Simulation summary

zincite (ZnO), arsenic replacing zinc, q = +1 by DFT-PBEsol (remark: rough, as an atom is too loosely held to be harmonic; rough, as it relaxed to another structure than r2SCAN's; that move may be an artifact of one k-point) => minimum principal value of the onsite force-constant tensor Φ_ii of the arsenic atom 14.2 eV/Å², middle eigenvalue of the on-site force-constant matrix of As 14.5 eV/Å², maximum principal value of the onsite force-constant tensor Φ_ii of the arsenic atom 15.0 eV/Å²
cubic MgO in Fm3̄m, arsenic replacing oxygen, charge state q = 0, spin S = 1/2 by DFT-PBEsol (remark: sensitive to a small gap between the defect's levels) => minimum principal value of the onsite force-constant tensor Φ_ii of the arsenic atom 17.6 eV/Å², middle eigenvalue of the on-site force-constant matrix of As 21.5 eV/Å², maximum principal value of the onsite force-constant tensor Φ_ii of the arsenic atom 21.5 eV/Å²